ordered In0.5Al0.5N (P3m1), +0.5% biaxial strain parallel to (0001) / LAK / computed E_gap: 1.64 eV [observed: In0.5Al0.5N (alloy, wurtzite, P63mc): optical gap = 2.56 eV (film, sputtered on sapphire, degenerate n-type 10^20-10^21 cm-3, Burstein-Moss shifted)]
ordered GeZr0.5Ti0.5O3 (I4mm) / DFT (LDA) / computed E_gap: 1.41 eV